Q: What does PBEsol give for NiAs-type CrTe?
A: The density of states within about 0.2 eV of the Fermi level is 0.724 states/eV per atom, the mean Fermi velocity is 3.745 10⁵ m/s, the spin polarisation near the Fermi level is 43.10 % and the largest spin moment on one atom is 3.188 μB.
In the lab, CrTe (P63/mmc) shows an ordered moment of 2.45 μB (NiAs type, for Cr).

Q: What does PBE give for a freestanding sheet of NbWS2Se2?
A: The density of states within about 0.2 eV of the Fermi level is 0.418 states/eV per atom.

Task: estimate the PBEsol result for L10 NiFe.
Answer: density of states within about 0.2 eV of the Fermi level 0.645 states/eV per atom, mean Fermi velocity 4.502 10⁵ m/s, spin polarisation near the Fermi level -47.13 % and largest spin moment on one atom 2.641 μB
Experimentally, Fe0.5Ni0.5 (alloy, Fm-3m) has an ordered moment of 2.6 μB (for Fe, neutron diffraction and magnetometry).

Task: estimate the rev-vdW-DF2 result for MoReS3Se in P3m1 (biaxial ε∥ = +1.5%, (0001) plane).
Answer: density of states within about 0.2 eV of the Fermi level 0.477 states/eV per atom

Q: What does rVV10 give for CdSnSe2 in P4mm (same cell size and shape as CdSnS2)?
A: The density of states within about 0.2 eV of the Fermi level is 0.282 states/eV per atom and the mean Fermi velocity is 4.055 10⁵ m/s.

Q: What does WC give for Ni4InBi in P-6m2 (at 8 GPa)?
A: The density of states within about 0.2 eV of the Fermi level is 0.682 states/eV per atom.

Q: What does r²SCAN give for MoHfP2 in P-3m1 (ε_[11-20] = +2.4%, uniaxial)?
A: The density of states within about 0.2 eV of the Fermi level is 0.411 states/eV per atom.

Q: What does r²SCAN give for fcc In?
A: The density of states within about 0.2 eV of the Fermi level is 0.444 states/eV per atom, the elastic constant C11 is 41.40 GPa, the elastic constant C12 is 41.83 GPa and the elastic constant C44 is 7.03 GPa.

Q: What does revPBE give for GaAlSb2 in C2/m (remark: doubtful: the k-mesh, or the interpolation on it, may be too coarse)?
A: The density of states within about 0.2 eV of the Fermi level is 0.343 states/eV per atom and the mean Fermi velocity is 9.849 10⁵ m/s.

Q: What does r²SCAN give for Fe3SeO6 in R3?
A: The density of states within about 0.2 eV of the Fermi level is 0.862 states/eV per atom, the spin polarisation near the Fermi level is -12.58 % and the largest spin moment on one atom is 3.887 μB.

Task: estimate the r2SCAN+rVV10 result for NdVO3 in Pm-3m (at 1.5 GPa).
Answer: density of states within about 0.2 eV of the Fermi level 1.431 states/eV per atom, spin polarisation near the Fermi level 99.51 % and largest spin moment on one atom 3.086 μB

Q: What does r²SCAN give for ZrAlB4 in Pmmm (biaxial ε∥ = +2%, (001) plane)?
A: The density of states within about 0.2 eV of the Fermi level is 0.171 states/eV per atom.

Task: estimate the PBE result for ordered Hf0.75Ti0.25N in Pm-3m (ε_[111] = +1%, uniaxial).
Answer: density of states within about 0.2 eV of the Fermi level 0.398 states/eV per atom, energy relative to the unstrained cell 0.927 meV/atom and uniaxial stress, positive in tension 3.157 GPa

Q: What does vdW-DF2 give for SrCuSb in P63/mmc (+3% biaxial strain in the (0001) plane, other dimensions held)?
A: The density of states within about 0.2 eV of the Fermi level is 0.013 states/eV per atom, the energy relative to the unstrained cell is 18.54 meV/atom and the mean in-plane stress, positive in tension is 3.169 GPa.

Task: estimate the PBEsol result for Pt2Ni2GeSi3 in Pm.
Answer: density of states within about 0.2 eV of the Fermi level 0.242 states/eV per atom

Task: estimate the SCAN result for LaRu3Si2 in P6/mmm.
Answer: density of states within about 0.2 eV of the Fermi level 0.869 states/eV per atom

Q: What does r²SCAN give for rock-salt HfC in Fm-3m (biaxial ε∥ = +3%, (110) plane)?
A: The density of states within about 0.2 eV of the Fermi level is 0.121 states/eV per atom, the energy relative to the unstrained cell is 36.88 meV/atom and the mean in-plane stress, positive in tension is 15.44 GPa.

Task: estimate the WC result for YCrGe3 in P63/mmc (spin-polarized, FM).
Answer: density of states within about 0.2 eV of the Fermi level 0.351 states/eV per atom, spin polarisation near the Fermi level -50.50 % and largest spin moment on one atom 1.383 μB

Task: estimate the r²SCAN result for Pb2Mo3C3Sn2 in P3m1.
Answer: density of states within about 0.2 eV of the Fermi level 0.456 states/eV per atom

Task: estimate the r²SCAN result for Pt2Ni2Ga3Al3 in Pm (+1.5% biaxial strain in the (001) plane).
Answer: density of states within about 0.2 eV of the Fermi level 0.211 states/eV per atom

Q: What does PBEsol give for WMo5 in P2/m (ε_[100] = -1.5%, uniaxial)?
A: The density of states within about 0.2 eV of the Fermi level is 0.591 states/eV per atom and the uniaxial stress, positive in tension is -4.643 GPa.

Q: What does PBE give for a freestanding sheet of CuSnO2 (biaxial in-plane strain ε = +2.4%)?
A: The density of states within about 0.2 eV of the Fermi level is 0.314 states/eV per atom.

Q: What does PBEsol give for Fe5Co3PtNi in Amm2 ((001)-plane biaxial strain: +2%, cell clamped out of plane)?
A: The density of states within about 0.2 eV of the Fermi level is 1.012 states/eV per atom, the spin polarisation near the Fermi level is -53.49 %, the largest spin moment on one atom is 2.755 μB, the energy relative to the unstrained cell is 10.68 meV/atom and the mean in-plane stress, positive in tension is 7.513 GPa.

Q: What does MS2 give for PbGe9 in Imm2 (remark: doubtful)?
A: The density of states within about 0.2 eV of the Fermi level is 0.040 states/eV per atom.

Task: estimate the PBEsol result for ordered W0.5Mo0.5Si2 in C2/m (biaxial ε∥ = +1.5%, (001) plane).
Answer: density of states within about 0.2 eV of the Fermi level 0.105 states/eV per atom

Task: estimate the LDA result for Nb6AlSb in Pm-3.
Answer: density of states within about 0.2 eV of the Fermi level 1.310 states/eV per atom

Q: What does LDA give for a sheet of Ce2TeI2?
A: The density of states within about 0.2 eV of the Fermi level is 3.134 states/eV per atom, the spin polarisation near the Fermi level is 79.58 % and the largest spin moment on one atom is 0.886 μB.

Task: estimate the r²SCAN result for fcc Au.
Answer: density of states within about 0.2 eV of the Fermi level 0.271 states/eV per atom, mean Fermi velocity 14.21 10⁵ m/s, shear modulus (Hill average) 18.76 GPa, Young's modulus (Hill average) 54.09 GPa, elastic constant C11 169.5 GPa and elastic constant C12 147.2 GPa
In the lab, Au (Fm-3m) shows a shear modulus of 28 GPa (hard), a Young's modulus of 78 GPa (293 K), a C11 of 186 GPa (fcc) and a C12 of 157 GPa (single crystal, 298 K, adiabatic).

Q: What does PBEsol give for Mn5Co3Pt2 in P4/mmm?
A: The density of states within about 0.2 eV of the Fermi level is 0.852 states/eV per atom, the spin polarisation near the Fermi level is 57.04 % and the largest spin moment on one atom is 3.706 μB.

Task: estimate the r2SCAN+D3(BJ) result for AlPTe4 in I222.
Answer: density of states within about 0.2 eV of the Fermi level 0.124 states/eV per atom

Q: What does rev-vdW-DF2 give for TaW2 in Fmmm?
A: The density of states within about 0.2 eV of the Fermi level is 0.449 states/eV per atom and the mean Fermi velocity is 7.643 10⁵ m/s.

Task: estimate the r²SCAN result for CSi2 in Imma.
Answer: density of states within about 0.2 eV of the Fermi level 0.150 states/eV per atom